First-principles data

r2SCAN+rVV10 gives an ordinary germanium-germanium bond near the boundary between nitridated GeO2 and the Ge(001) surface (1.1 Å into the Ge from interface 2, total charge 0, reaction: among the atoms of Ge-Ge + NH3, a step that breaks Ge-N, Ge-Ge and N-H and forms Ge-H, Ge-H, Ge-O and Ge-N) (remark: one path at one site in one model; a more direct path may be much lower; an end point may not be fully relaxed; more than one step, with one saddle converged; the path dips below its start; not checked against measurements) an energy barrier from the initial state to the transition state of 1.67 eV.
r2SCAN+rVV10 gives t-Hf0.75Zr0.25O2:Gd (P42/nmc) with 6.25% Gd on the cation sublattice and 1.56% charge-compensating V_O on the O sublattice (fully relaxed, single Hf23Zr7Gd2O63 SQS) a CN_eff(Gd) of 7.8, a mean bond length around Gd of 2.344 Å, a CN_eff(Hf) of 6.7, a mean bond length around Hf of 2.140 Å, a CN_eff(Zr) of 6.8 and a mean bond length around Zr of 2.159 Å.
PBEsol gives the band of the symmetric N-H stretch of weakly hydrogen-bonded NH2 bonded to Si (one mode per cell) at the reacting site before the step N-H* + SiMe3(NMe2) → N-SiMe3* + HNMe2 on a-Si3N4 with NH2 and NH surface densities of 4.3 and 4.3 nm⁻² (1.2 nm² surface cell) (remark: not checked against measurements; one small patch, and a learned potential made the glass) an IR intensity per cell with the field normal to the surface of 5.1 km/mol.
HSE06 gives a (V_O + 2H) defect near the interface of Al2O3 with the GaN(0001) substrate (0.8 Å into amorphous Al2O3 from interface 1 (Ga face, (0001), of GaN)) (remark: one site in one model; a lower structure may be missing; the passivant doesn't stay bonded at the defect; a nearby site is lower; a lower state of another sort isn't counted; not checked against measurements) an energy gained on binding 2 isolated hydrogen atoms, Fermi level at the VBM of GaN of 6.63 eV.
PBEsol gives Mn substituting for Si at the (113) twin boundary in C54 TiSi2 (one solute atom per 0.72 nm², with a the shortest axis and c the longest) (remark: not checked against measurements) an impurity segregation energy at the most favourable site with respect to a substitutional lattice site in bulk TiSi2 (negative = exothermic) of -2.38 eV.
RPBE//rev-vdW-DF2 predicts that the reaction Rh(MeCp)(chd)* → Rh(cyclo[C(CH2)CHCHCHCH])(chd)* + H* on Rh(111) precovered with 7.6 O per nm² (1.57 nm² cell, chd: 1,3-cyclohexadiene) (remark: the layer has a lower arrangement that the search missed; the barrier may be too high, as the path starts above the reactants' lowest state; the layer rearranges into a higher form than its reference, and a lower one may exist; the search may have missed a lower arrangement of the layer; it binds differently on the clean surface) has a change in transition-state energy from the clean surface, with both energies relative to the gas of 1.02 eV.
PBEsol ΔSCF on HSE06 geometries predicts that a Ga atom (bonded to 2 O at 1.78 to 1.95 Å and 2 N at 1.92 to 1.93 Å; 2.0 Å from the defect's centre; 0.7 Å into the GaN from the interface at the Ga face (0001) of GaN) at an N vacancy (charge -1; 1.3 Å into the GaN from the interface at the Ga face (0001) of GaN) in a stack of SiO2 on the polar faces of GaN (remark: atoms' shifts narrowly missed their lab check; one small model of the interface; atoms move off their sites) has a XPS binding-energy shift of Ga 2p from the same atom's defect-free value of -0.26 eV, a Ga 2p initial-state shift referenced to the same atom without the defect of -0.33 eV and a final-state (screening) contribution to the Ga 2p binding energy shift relative to the same atom in the defect-free structure of 0.07 eV.
HSE06 predicts that Sn on Hf's site next to interstitial N in monoclinic HfO2 in P21/c (charge 0, spin 1/2, about C1 symmetry, nucleus: O with 4 Hf at 2.13 to 2.28 Å, 3.59 Å from the atom with the most spin) has a Fermi contact hyperfine coupling a_iso of ¹⁷O of -4.37 MHz, an A_dip(¹⁷O) (A∥ = A_iso + 2A_dip) of -1.44 MHz, an eQV_zz/h at the ¹⁷O nucleus of -1.09 MHz, an EFG asymmetry (Vxx − Vyy)/Vzz of 0.36, an atomic spin population (Voronoi partitioning) of 0.007 electrons and an atomic s spin population ρs (PAW sphere) of 0.001 electrons.
RPBE predicts that Pt at the coincidence interface of Cu(111) with Ta-terminated trigonal Ta2N(0001) (one solute atom per 0.72 nm², matched at 13:9 surface cells, rotated by 13.9°, Ta2N strained by -1.2% and -1.2%) (remark: the same calculation in r2SCAN missed its lab check; an idealized interface, with no sites tried inside the Ta2N; the conductor would break within itself first) has a ΔW_sep per solute atom (Rice-Wang), solute on the Ta2N fracture surface, negative for embrittlement of -0.49 eV.
RPBE//r2SCAN+rVV10 predicts that the reaction Cu* + en(g) → Cu(en)* (en = ethylenediamine) at a top Cu atom (originally bonded to 3 Cl) on CuCl surface with (110) orientation (1.60 nm² supercell) (remark: not checked against measurements; the whole slab distorted, so it may not be the real surface) has a reaction energy for uptake of the ligand of -0.93 eV.
r2SCAN predicts that an O atom (bonded to 1 In and 2 Zn; 3.36 Å from the defect) at an O vacancy (charge 0; the missing O was bonded to 1 In and 2 Zn; nearest metals Zn at 1.4 Å, Zn at 1.7 Å, In at 1.9 Å, Zn at 3.4 Å and Zn at 3.5 Å) in amorphous In-Zn mixed oxide with a molar In-to-Zn ratio of 1:1 (remark: not checked against measurements; a learned potential made the glass; with the core hole its sign may differ) has an O 1s binding energy shift in the initial-state approximation, relative to the O mean in the pristine film of -0.47 eV and an initial-state contribution to the O 1s binding energy shift, referenced to the same atom with no defect present of -0.07 eV.
r2SCAN on r2SCAN+rVV10 geometries gives the adsorbed product of the step O-H* + SiMe3(NMe2) → O-SiMe3* + HNMe2 on hydroxylated wurtzite ZnO(10-10), with 3.0 terminal OH, 3.0 bridging OH and 3.0 H2O per nm² of surface (coverage 0.75 × 10¹⁴ cm⁻²) (remark: the product may have lower forms) an adsorption-induced vacuum level shift ΔE_vac (relative to the surface without adsorbate) of 0.09 eV.